DFT results

According to HSE06, the V_O–C_O complex in monoclinic HfO2 (charge -1, spin 1/2, on the O site with 4 Hf at a mean 2.20 Å and the O site with 3 Hf at a mean 2.08 Å, about C1 symmetry, nucleus: Hf with 5 O at 2.09 to 2.20 Å and 1 C at 2.11 Å, 4.1 Å from the atom with the most spin) (remark: hardly checked against measurements for such a metal; the orbital term is left out, and may be large; the isotropic part lacks core polarization) has an isotropic ¹⁷⁷Hf hyperfine coupling a of 19.3 MHz and an axial ¹⁷⁷Hf hyperfine coupling b (A∥ = a + 2b) of 4.30 MHz.